First-principles data

compound; symmetry; theory; remark; result
Mg2ZnCd3Se4Te2; Cm; LDA; -; "hole effective mass (harmonic mean over directions) 0.291 m0; mixing energy relative to MgZn2Se2Te and MgCd2Se2Te in the Cmc21 structure -0.746 meV atom⁻¹"
CaMgP2Se6; R3; r2SCAN+rVV10; -; hole effective mass (harmonic mean over directions) 1.178 m0
Zn2CuGaS4; I-42m; PBEsol; -; "hole effective mass (harmonic mean over directions) 0.424 m0; modulus of rigidity (Hill average) 36.20 GPa; E_Hill 94.83 GPa; elastic stiffness coefficient c11 112.4 GPa; elastic stiffness coefficient c12 68.13 GPa; elastic stiffness coefficient c13 68.40 GPa"
GaAlBAs3; Imm2; LDA; -; hole effective mass (harmonic mean over directions) 0.166 m0
Rb2CdSnTe4; I-42m; r2SCAN; -; hole effective mass (harmonic mean over directions) 0.765 m0
Mg5Se4Te; I-4m2; r2SCAN; -; hole effective mass (harmonic mean over directions) 0.733 m0
SNAS (Sr3Al3Si2NbO14); -; MS-B86bl; doubtful; hole effective mass (harmonic mean over directions) 2.817 m0
SnPb2TeO4Br2; Amm2; PBEsol; -; "hole effective mass (harmonic mean over directions) 0.951 m0; modulus of rigidity (Hill average) 24.86 GPa; E_Hill 63.92 GPa; highest zone-center phonon frequency of the computed cell 580.8 cm-1; VRH Poisson's ratio 0.285; polycrystalline P-wave velocity 3.325 km s⁻¹"